InGaZnO$_{4}$ in a low-density amorphous state at 4.75 g/cm³, Zn atom (bonded to 4 O at 1.85 to 2.05 Å), sample 8, generated by quenching, no defect introduced | r²SCAN (remark: such values missed their lab check; a learned potential made the glass) | quadrupole coupling C_Q of ⁶⁷Zn 31.4 MHz | field-gradient asymmetry η 0.44
4H-carborundum (P6$_{3}$mc), Na$_{i}$ defect, using elemental reference phases for the atomic chemical potentials | rev-vdW-DF2 with HSE06 band edges (remark: a lower state may be missing; not checked against measurements) | formation energy with Fermi level in mid gap 5.61 eV | most stable charge with Fermi level in mid gap 1 e
beta-trisilicon tetranitride, (C$_{N}$ + Vac$_{N}$) complex, charge +2, on the N site with 3 Si at 1.73 Å and the N site with 3 Si at 1.73 to 1.74 Å, atom: Si with 1 C at 1.68 Å and 2 N at 1.69 Å, 1.7 Å from the defect | r²SCAN | Bader charge of Si (ground state) 2.81 e | change in the Bader charge of Si (from the perfect crystal) -0.27 e
first transition state for cleavage of the Ge–Si bond in the SiGe cluster model Ge(OH)$_{2}$F-SiH$_{3}$ by OH⁻ in aqueous solution, 3 further explicit waters, etchant at 1 mol/L, associative path; at this point: Ge-O forms and H transfer | ωB97M-V/SMD//B3LYP-D4 | Ge-Si Wiberg bond order (bond to the leaving group) 0.91 | intrinsic atomic orbital charge on the central Ge 1.36 e | intrinsic atomic orbital charge on the leaving Si 0.43 e | Ge-O Wiberg bond order (forming bond) 0.10
the reaction Nb(CH3O)5(g) + Si2Cl6(g) + 1/2 H2(g) → NbSi2(s) + 5 HCHO(g) + 6 HCl(g) | ωB97M(2) with measured sublimation enthalpies and rev-vdW-DF2's formation energy of the solid (remark: the same calculation in ωB97M-V missed its lab check) | reaction enthalpy at 298 K 10.35 eV
beta-gallium sesquioxide (C2/m), (Vac$_{O}$ + Vac$_{O}$) complex, O sites: CN = 3 to Ga, d$_{avg}$ = 1.91 Å, and CN = 3 to Ga, d$_{avg}$ = 1.87 Å, M = 0 μB (q = +2), 1 μB (q = +1) | HSE06 (remark: one charge is never the lowest (negative U)) | transition level above valence band (+2/+1) 3.45 eV | transition level below conduction band (+2/+1) 0.76 eV
reaction Ti(CH3CH(CH3)O)2(NH3)* → Ti(CH3CH(CH3)O)2(NH2)* + H* on N/Ti-terminated TiN(100) | r2SCAN+rVV10//rev-vdW-DF2 (remark: this method puts whole depositions too far uphill) | reaction energy (each species adsorbed separately) -0.56 eV
α-cristobalite SiO$_{2}$(101) with 4.9 single Si-OH groups per nm², reaction O-Hf(NEtMe)3* + N2H4 → O-Hf(NEtMe)2(NHNH2)* + HNEtMe (co-reactant's ligand exchange; following O-H* + Hf(NEtMe)4 → O-Hf(NEtMe)3* + HNEtMe; the grafted Hf is bonded to one O and one OH of the surface), slab model with a 1.63 nm² lateral cell | r2SCAN+rVV10 (remark: not checked against measurements) | adsorption energy before reaction (negative if bound) -1.11 eV | reaction energy (from the separated reactants to the separated products, at the best site found) -0.28 eV